{"compound": "ordered GaTe0.5Se0.5", "system": "neutral antisite Se on the Te sublattice (Se_Te) in a sheet, supercell of 36 atoms", "method": "HSE06", "remark": "doubtful", "ionization potential [eV]": 5.99}
{"compound": "MnP-type PdSi", "system": "(001) surface, 12.2 Å thick film", "method": "PBE", "remark": "doubtful: it includes the strain energy of another functional's geometry", "surface energy [J/m²]": 1.53}
{"compound": "ordered Mg0.5Zn0.5O", "space_group": "P3m1", "system": "(11-20) surface, 6.6 Å thick film", "method": "HSE06@PBE", "electron affinity [eV]": 3.37}
{"compound": "rocksalt MgO", "system": "F substitutional on O (F_O), 1 out of 16", "method": "PBEsol+D3(BJ)", "remark": "doubtful", "net spin moment of the cell [μB]": 0.000, "largest spin moment on one atom [μB]": 0.000}
{"compound": "MoFeP", "space_group": "Pnma", "system": "(100) surface, 8.8 Å thick film", "method": "PBE", "remark": "doubtful", "density of states within about 0.2 eV of the Fermi level [states/eV per atom]": 1.085}
{"compound": "Al2InGa2Sb5", "space_group": "C2", "method": "PBE+D3(BJ)", "remark": "doubtful: it includes the strain energy of another functional's geometry", "energy of mixing from In3Ga2Sb5 and Al3Ga2Sb5 in the C2 structure [meV/atom]": 0.889}
{"compound": "SnS2", "space_group": "I-42d", "system": "(110) surface, 13.0 Å thick film", "method": "rVV10", "remark": "doubtful: it includes the strain energy of another functional's geometry", "surface energy [J/m²]": 0.65}
{"compound": "ordered Sn0.5Ge0.5S2", "space_group": "I-4", "system": "In substitutional on Ge (In_Ge), 1 out of 5", "method": "PBEsol", "lattice constant a [Å]": 5.571, "lattice constant c [Å]": 9.751, "mean distance from the doped site to its 4 nearest neighbours [Å]": 2.463, "change in volume per atom [%]": -0.820}